Calculated properties

Crystal  System  Theory  Remark  ¹¹⁵In isotropic hyperfine coupling constant [MHz]  ¹¹⁵In HFCC (smallest-magnitude principal component) [MHz]  Second-strongest principal hyperfine coupling to the indium-115 nucleus [MHz]  Principal ¹¹⁵In hyperfine coupling constant of greatest magnitude [MHz]
amorphous In-Ga-O with In:Ga = 1:2  In atom (neighbours O at 2.04, 2.10, 2.17, 2.26, 2.37 and 2.41 Å; nearest metal Ga at 2.96 Å; 5.94 Å from the defect) at an O vacancy holding one H (charge 0; as H on metal; the missing O was bonded to 2 In and 1 Ga; nearest metals Ga at 1.8 Å, In at 2.2 Å, In at 2.3 Å, Ga at 3.0 Å and Ga at 3.4 Å)  LAK on r2SCAN geometries  not checked against measurements; a learned potential made the glass; the isotropic part lacks core polarization; this form is never the stable one in HSE06  52.0  50.3  50.5  55.1
amorphous indium gallium zinc oxide with an atomic ratio of In:Ga:Zn = 3:1:1  In atom (neighbours O at 2.20, 2.22, 2.26, 2.28, 2.29, 2.30 and 2.50 Å; nearest metal In at 3.10 Å; 4.39 Å from the defect) at an O vacancy (charge +1; the missing O was bonded to 3 In; nearest metals In at 2.0 Å, In at 2.1 Å, In at 2.3 Å, In at 3.3 Å and Ga at 3.6 Å)  r2SCAN  not checked against measurements; a learned potential made the glass; it may ionize in a larger cell; this method's Ga and In couplings were 30 to 70% too small in two measured radicals; the isotropic part lacks core polarization; this form is never the stable one in HSE06  184  184  184  186
amorphous In-Zn-O with In:Zn = 5:1  In atom (neighbours O at 2.10, 2.15, 2.18 and 2.19 Å; nearest metal In at 3.15 Å; 2.02 Å from the defect) with the most spin in its sphere at an O vacancy (charge +1; the missing O was bonded to 3 In; nearest metals In at 2.0 Å, In at 2.0 Å, In at 2.3 Å, Zn at 3.4 Å and Zn at 3.5 Å)  HSE06 on r2SCAN geometries  not checked against measurements; a learned potential made the glass; it may ionize in a larger cell; this method's Ga and In couplings were 30 to 70% too small in two measured radicals; the isotropic part lacks core polarization; this form is never the stable one in HSE06  3065  3000  3004  3193
low-density a-InGaZnO4 (ρ = 5.24 g/cm³)  In atom (neighbours O at 2.02, 2.06, 2.14, 2.18 and 2.31 Å; nearest metal Ga at 3.02 Å; 4.73 Å from the defect) at an O vacancy (charge +1; the missing O was bonded to 2 Ga and 1 Zn; nearest metals Ga at 1.8 Å, Zn at 2.1 Å, Ga at 2.7 Å, Zn at 3.1 Å and Zn at 3.6 Å)  HSE06 on r2SCAN geometries  not checked against measurements; a learned potential made the glass; this method's Ga and In couplings were 30 to 70% too small in two measured radicals; the isotropic part lacks core polarization; this form is never the stable one in HSE06  39.8  37.8  38.4  43.3
amorphous In-Ga-Zn oxide (In:Ga:Zn = 3:1:2)  In atom (neighbours O at 2.09, 2.10, 2.13, 2.14 and 2.16 Å; nearest metal Zn at 3.28 Å; 5.2 Å from the defect) at an O vacancy (charge +1; the missing O was bonded to 1 In, 1 Ga and 2 Zn; nearest metals Ga at 2.0 Å, Zn at 2.1 Å, Zn at 2.3 Å, In at 2.6 Å and Ga at 3.3 Å)  HSE06 on r2SCAN geometries  not checked against measurements; a learned potential made the glass; this method's Ga and In couplings were 30 to 70% too small in two measured radicals; the isotropic part lacks core polarization; this form is never the stable one in HSE06  47.4  46.2  46.5  49.6
amorphous indium gallium zinc oxide with an atomic ratio of In:Ga:Zn = 4:1:1  In atom (neighbours O at 2.06, 2.11, 2.13, 2.23 and 2.25 Å; nearest metal In at 3.11 Å; 4.75 Å from the defect) at an O vacancy (charge +1; the missing O was bonded to 2 In and 1 Ga; nearest metals In at 1.5 Å, Ga at 2.6 Å, In at 2.7 Å, Zn at 3.2 Å and In at 4.7 Å)  LAK on r2SCAN geometries  not checked against measurements; a learned potential made the glass; the isotropic part lacks core polarization; this form is never the stable one in HSE06  36.8  35.2  35.6  39.7
amorphous In-Ga-O with In:Ga = 1:1  In atom (neighbours O at 2.01, 2.11, 2.12, 2.20 and 2.57 Å; H at 2.21 Å; nearest metal In at 3.36 Å; 2.21 Å from the defect) at an O vacancy holding two H (charge +1; as H2; the missing O was bonded to 3 Ga; nearest metals Ga at 1.8 Å, Ga at 2.2 Å, Ga at 2.3 Å, Ga at 3.3 Å and In at 3.4 Å)  LAK on r2SCAN geometries  not checked against measurements; a learned potential made the glass; it may ionize in a larger cell; the isotropic part lacks core polarization; this form is never the stable one in HSE06  1124  1086  1090  1198
amorphous indium gallium zinc oxide with an atomic ratio of In:Ga:Zn = 5:1:6  In atom (neighbours O at 2.05, 2.05 and 2.14 Å; nearest metal Zn at 3.34 Å; 1.96 Å from the defect) with the most spin in its sphere at an O vacancy holding one H (charge 0; as H on metal; the missing O was bonded to 2 In and 2 Zn; nearest metals In at 2.0 Å, Zn at 2.0 Å, In at 2.2 Å, Zn at 2.7 Å and Ga at 3.6 Å)  r2SCAN  not checked against measurements; a learned potential made the glass; this method's Ga and In couplings were 30 to 70% too small in two measured radicals; the isotropic part lacks core polarization; this form is never the stable one in HSE06  4655  4538  4541  4885
amorphous indium gallium zinc oxide with an atomic ratio of In:Ga:Zn = 1:2:1  In atom (neighbours O at 2.07, 2.11, 2.13, 2.17 and 2.23 Å; nearest metal Ga at 3.09 Å; 5.04 Å from the defect) at an O vacancy holding one H (charge 0; as H on metal; the missing O was bonded to 3 In and 1 Ga; nearest metals Ga at 2.2 Å, In at 2.4 Å, In at 2.5 Å, In at 2.6 Å and Zn at 3.1 Å)  LAK on r2SCAN geometries  not checked against measurements; a learned potential made the glass; it may ionize in a larger cell; the isotropic part lacks core polarization; this form is never the stable one in HSE06  73.0  72.0  73.0  74.0
amorphous In-Ga-Zn oxide (In:Ga:Zn = 10:1:1)  In atom (neighbours O at 2.10, 2.10, 2.10 and 2.10 Å; nearest metal Ga at 3.26 Å; 3.96 Å from the defect) at an O vacancy holding one H (charge 0; as H on metal; the missing O was bonded to 3 In; nearest metals In at 2.1 Å, In at 2.1 Å, In at 3.1 Å, In at 3.7 Å and Ga at 3.7 Å)  LAK on r2SCAN geometries  not checked against measurements; a learned potential made the glass; it may ionize in a larger cell; the isotropic part lacks core polarization; this form is never the stable one in HSE06  141  140  141  144
amorphous In-Zn oxide (In:Zn = 1:5)  In atom (neighbours O at 2.11, 2.12 and 2.18 Å; nearest metal Zn at 2.85 Å; 1.72 Å from the defect) with the most spin in its sphere at an O vacancy holding one H (charge 0; as H on metal; the missing O was bonded to 1 In and 2 Zn; nearest metals In at 1.7 Å, Zn at 2.2 Å, Zn at 2.5 Å, Zn at 2.6 Å and Zn at 3.1 Å)  HSE06 on r2SCAN geometries  not checked against measurements; a learned potential made the glass; this method's Ga and In couplings were 30 to 70% too small in two measured radicals; the isotropic part lacks core polarization; this form is never the stable one in HSE06  4652  4540  4543  4872
amorphous indium gallium zinc oxide with an atomic ratio of In:Ga:Zn = 1:1:4  In atom (neighbours O at 2.12, 2.15, 2.17, 2.20 and 2.25 Å; nearest metal Ga at 3.00 Å; 2.13 Å from the defect) at an O vacancy (charge +1; the missing O was bonded to 1 In, 1 Ga and 1 Zn; nearest metals Ga at 1.7 Å, In at 2.1 Å, Zn at 2.4 Å, In at 3.5 Å and In at 3.5 Å)  r2SCAN  not checked against measurements; a learned potential made the glass; it may ionize in a larger cell; this method's Ga and In couplings were 30 to 70% too small in two measured radicals; the isotropic part lacks core polarization; this form is never the stable one in HSE06  622  602  602  662